[HSE06 ΔSCF on r²SCAN geometries] monoclinic HfO2 (P21/c), Lu on Hf's site next to a vacancy of O, charge -1, on the O site with 4 Hf at 2.14 to 2.25 Å, atom: O with 2 Hf at 2.00 to 2.08 Å and 1 Lu at 2.16 Å, 2.2 Å from the defect (remark: such values missed their lab check): ΔEB(O 1s) relative to the same site in the perfect lattice = -0.61 eV, O 1s BE shift referenced to the mean over O sites in the pristine host = -0.87 eV
[LAK with a full core hole on r²SCAN geometries] Ga-Zn-O in the amorphous phase (Ga:Zn at. ratio 2:1), O atom (neighbours Ga at 1.84 Å (which has 4 O), Zn at 1.95 Å (4 O), Ga at 1.96 Å (5 O)), quenched sample no. 8, free of defects, convolved with a 1 eV broadening function, energies calibrated on the observed peak of ZnO (remark: not checked against measurements; a learned potential made the glass): peak absorption cross section at the oxygen K edge (1st peak out of 2) = 1.10 Mb, maximum cross-section σ_max of O K-edge absorption peak 2 of 2 = 0.72 Mb
[r²SCAN-D4//ωB97X-D3(BJ)] gas-phase ligand exchange Ni(EtCp)2 + AlCl3 → Ni(EtCp)Cl + Al(EtCp)Cl2 (remark: not checked against measurements): TS enthalpy at 298 K vs. separated reactants (triplet path, step 1 of 2) = -40.4 kJ mol⁻¹
[PBEsol at r²SCAN's lattice] cubic Y2O3 (Ia-3, cubic), Ge replacing Y complexed with interstitial H (Ge_Y–H_i), q = 0, point group C1: bond length r(H–O) in the defect centre = 1.014 angstrom
[hybrid DFT (HSE06)] Cl on O's site in amorphous InGaZnO4 of low density (5.53 g/cm³), at an O site originally bonded to Ga at 1.86 Å, Zn at 1.96 Å, In at 2.11 Å (remark: a learned potential made the glass; not checked against measurements; one site in one model): Fermi level, counted upwards from the conduction band minimum, at which the ion takes two electrons and parts into a neutral O vacancy and a distant ion (charge +1) = 0.56 eV
[r²SCAN ΔSCF on HSE06 geometries] SiO2 on InGaZnO4 (both amorphous), added N atom (bonded to 1 Si at 1.70 Å, 2 Zn at 1.95 to 2.18 Å and 1 In at 2.15 Å; 0.2 Å into the amorphous InGaZnO4 from the interface) at an O vacancy with 2 N in place of 2 O beside it (charge +2; 1.1 Å into the amorphous InGaZnO4 from the interface) in a stack (remark: atoms' shifts narrowly missed their lab check; one small model of the interface; includes a wider rearrangement of the stack; an unsure alignment): N 1s BE vs. amorphous InGaZnO4 VBM (calibrated to one measured line) = 394.62 eV
[LAK ΔSCF on r²SCAN geometries] amorphous In-Ga-Zn oxide (In:Ga:Zn = 1:1:4), Zn atom (neighbours O at 1.91, 2.04 and 2.16 Å; H at 1.65 Å; nearest metal Zn at 2.76 Å; 1.65 Å from the defect) at an O vacancy with one H 2.1 Å away (charge -1; as H on metal; the missing O was bonded to 1 Ga and 2 Zn; the metals nearest to the vacant site are Ga at 1.5 Å, Zn at 1.6 Å, Zn at 1.9 Å, Ga at 3.3 Å and Zn at 3.4 Å) (remark: not checked against measurements; a learned potential made the glass; it may ionize in a larger cell; metals trap two of the electrons, and in HSE06 such forms are almost never as stable as charge +1; without the cell's charged background, about 0.2 eV higher per unit of positive charge): Zn 2p binding energy relative to the average for zinc in the defect-free film = 0.02 eV
[PBEsol on r²SCAN geometries] RhSi (Pnma), In migration by the vacancy mechanism, on Si's site, paired with a vacancy of Si, axes b < a < c, rich limits set by the pure elements or spontaneous vacancies, ignoring other compounds (remark: the same calculation in r2SCAN missed its lab check; diffusion in real samples may be far faster): activation energy for diffusion including vacancy formation in the rhodium-rich limit = 2.47 eV, activation energy for diffusion including vacancy formation in the silicon-rich limit = 4.24 eV
[DFT (LDA)] Sn-substituted perovskite SrZrO3 (2 Sn on Zr sites per 8 formula units), one quasi-random atomic arrangement, vanishing stress tensor, symmetry P21/m, pseudo-cubic axes a, b, c from shortest to longest (remark: the same calculation in r2SCAN+rVV10 missed its lab check): a-axis soft-mode frequency = 120 1/cm, soft-mode frequency along the b axis = 152 1/cm, frequency of the c-polarised soft phonon = 152 1/cm, a-axis soft-mode contribution normalized to the a-axis ionic dielectric constant = 0.18, soft-mode share of the b-axis lattice permittivity = 0.11, soft-mode dielectric strength normalised to the sum over all polar phonons (E ∥ c) = 0.14
[r²SCAN ΔSCF on r²SCAN+rVV10 geometries] bare β-Si3N4(0001), C atom (bonded to 2 F and 2 C; C-F 1.33 Å, C-C 1.57 to 1.58 Å; one of 3 alike) of intact adsorbed octafluorocyclobutane, coverage 0.67 per nm² (remark: its lab check passed, but had no case like this; the surface is metastable, as it has a lower form; at best metastable, as a reacted form is lower; less sure, as electrons probably drifted into a level that the hole pulls down): binding energy Eb of the carbon 1s level with respect to the vacuum level of the surface without adsorbates (calibrated to one measured line) = 296.88 eV
[hybrid DFT (HSE06)] a Si vacancy near the interface of SiO2 on Si0.75Ge0.25(110) strained to Si, 0.8 Å into the Si0.75Ge0.25 from interface 1, at a site bonded to 1 O + 3 Si (remark: one site in one model; shallow levels aren't counted; includes a wider rearrangement of the stack; a charge may be bound only by the small cell): stable defect charge at EF − EV = 0, with EV that of Si0.75Ge0.25 = 0.00 e, stable charge q at the Si0.75Ge0.25 conduction-band edge Fermi level position = -1 e
[ωB97M-V/SMD//B3LYP-D4] Si-Cl bond cleavage in Si(SiH3)3-Cl (cluster model of halogen-etched Si) by aqueous HF2⁻, 4 additional explicit water molecules, 1 M etchant, associative mechanism (remark: this method missed its lab check; the change with temperature is unreliable; rough, as its top isn't a saddle): Gibbs energy of activation at 80 °C taken as the largest increase from the reactants or any preceding minimum = 30.0 kJ mol⁻¹, common logarithm of the transition-state theory (TST) rate per bond per second in 1 molar etchant at 80 °C = 8.4
[PBEsol on r²SCAN geometries] Zr on Ni's site in amorphous Ni50Zr50, mean over sites (remark: not checked against measurements; a learned potential made the glass; only 2 sites gave a value): E_sub with μ_Zr and μ_Ni set to the bulk elements = 1.71 eV
[r²SCAN on r²SCAN+rVV10 geometries] Si(111), with one Cl on each top Si atom, surface Si atom (bonded to 3 Si, and to O of the adsorbate; 2.8 Å below the adsorbate-free surface's top heavy atom) beside reacted H2O2 (split into H2O (with no bond to the surface) and O (on Si)), coverage 0.87 per nm² (remark: other products may be lower): ground-state Bader charge of Si = 0.82 e, net Bader charge of the core-ionized silicon atom, core-hole charge included = -0.37 e
[DFT (r2SCAN)] zinc blende Al0.75Sc0.25N with C on 2.08% of the anion sites and O on 2.08% of the anion sites, stress-free, one quasi-random Al36Sc12CN46O cell (remark: the same calculation in HSE06 missed its lab check): theoretical VBM–CBM gap (counting any defect levels) = 2.62 eV
[PBEsol on HSE06 geometries] baddeleyite (ZrO2), N replacing O complexed with N replacing O (N_O–N_O), charge +1, spin 1/2, on the O site with 3 Zr at a mean 2.09 Å and the O site with 3 Zr at a mean 2.09 Å, about C1 symmetry, nucleus: Zr with 6 O at 2.06 to 2.29 Å and 1 N at 2.21 Å, 2.21 Å from the atom with the most spin (remark: the isotropic part is numerically unsure by about 3 MHz; the isotropic part lacks core polarization): isotropic ⁹¹Zr HFCC = 3.47 MHz
[ωB97M-V/SMD//B3LYP-D4] OH⁻ attack on SiH(SiH3)F-H (a cluster representing silicon) with Si–H cleavage in water, 3 additional explicit water molecules, 1 M etchant, associative mechanism (remark: this method missed its lab check; no saddle was found, so a constrained structure stands in for it): electronic energy of TS1 (Si–O bond formation and H transfer) relative to the separated reactants = -21.0 kJ mol⁻¹, ΔE_elec of the Si–H bond-breaking transition state TS2 vs. separated reactants = -26.9 kJ mol⁻¹
[DD-PBE0] chlorine interstitial in a-Ga2O3, at a site where it rests at charge -1 as a chloride ion, with Cl bonded to Ga at 2.63 Å, Fermi level at the conduction band minimum, against ½Cl2 (remark: a learned potential made the glass; not checked against measurements; one site in one model): energy required to form the defect in charge state -1 = -1.29 eV
[DFT (r2SCAN)] amorphous 1:1:2 indium-gallium-zinc oxide, O atom (bonded to 1 In, 1 Ga and 1 Zn; 3.69 Å from the defect) at interstitial H (charge +1; as a hydroxyl; nearest metals Zn at 2.4 Å, Zn at 2.6 Å, Zn at 2.8 Å, Ga at 2.9 Å and In at 3.0 Å) (remark: such values missed their lab check; a learned potential made the glass; includes a lasting rearrangement of the glass): C_Q(¹⁷O) = 5.37 MHz, quadrupolar asymmetry parameter ηQ = 0.49
[harmonic transition-state theory on optB88-vdW//rev-vdW-DF2] reaction MoO2(acac)2* + O* → MoO2(CH3C(O)CHC(CH2)O)(acac)* + OH* on Mo(321), acac: acetylacetonate (remark: the same calculation in rev-vdW-DF2 missed its lab check on barriers; the barrier may be far too high, as the path may not begin at the reactant's lowest pose): log10 of the forward rate coefficient in s⁻¹ per surface site at 200 °C, for unit coverages of the reactants = -3.2, log10 of the forward rate coefficient in s⁻¹ per surface site at 300 °C, for unit coverages of the reactants = -0.7, log10 of the forward rate coefficient in s⁻¹ per surface site at 400 °C, for unit coverages of the reactants = 1.1, log10 kb (s⁻¹ per site, unit coverages) at 300 °C = -3.8
[binary-encounter-Bethe (BEB) theory on Hartree-Fock orbitals with an ωB97M-V threshold] gaseous GeMe3(SiCl3), name: trimethyl(trichlorosilyl)germane (remark: this method missed its lab check): peak electron-impact TICS = 23.4 Å²
[RPBE-D3(0) on r²SCAN+rVV10 geometries] one N2 molecule on free-standing graphene with a six-atom pore (one ring), at the physisorption minimum (remark: the molecule can also react with the sheet): μ_anti,max (PAW sphere) = 0.52 μ_B, magnitude of the largest atomic moment in its PAW sphere = 0.52 μ_B
[hybrid DFT (HSE06)] SiO2 on (11-20)-oriented SiC (4H polytype), C atom (bonded to 3 Si at 1.85 to 1.86 Å; 2.2 Å from the defect's centre; 2.2 Å into the 4H-SiC from the interface) at a Si vacancy with added 2 H (charge 0; 2.1 Å into the 4H-SiC from the interface) in a stack (remark: one small model of the interface): IAO-derived net atomic charge q(C) in the ground state = -0.87 e
[r²SCAN+rVV10//rev-vdW-DF2] cleavage of chlorine from surface-bound MoCl4, with MoCl3 and Cl both staying adsorbed, on Mo5Si3(110) terminated by silicon (remark: the same calculation in rev-vdW-DF2 missed its lab check; the path may not begin at the reactant's pose; it probably has a faster way to split): TS energy vs. gas-phase reactant = -3.51 eV